Calculated properties

crystal, system, method, remark, result
bare Mo(110), "reaction TiCl2* → TiCl* + Cl* (further dissociation; following TiCl4 → TiCl3* + Cl* and then TiCl3* → TiCl2* + Cl*; the grafted Ti is bonded to four Mo of the surface), 1.12 nm² cell", r²SCAN+rVV10, -, Ti-Cl distance at the transition state (a bond that the reaction breaks) 3.12 Å; lower bound on the transition state's imaginary frequency 17 cm-1
Ti(0001) at a terrace loading of 0.8 Cl/nm², "etch step *TiCl2 + *Cl → TiCl3(g) (the Ti is an adatom, and takes Cl from the terrace), 1.19 nm² cell", r²SCAN+rVV10, other bonds change too; r2SCAN+rVV10's magnetism here may be an artefact, "Ti-Cl distance at the transition state (a bond that the reaction forms) 3.10 Å; Ti-Cl distance at the transition state (a bond that the reaction breaks, shortest of 3) 2.50 Å; Ti-Cl distance at the transition state (a bond that the reaction breaks, longest of 3) 3.89 Å; lower bound on the transition state's imaginary frequency 68 cm-1"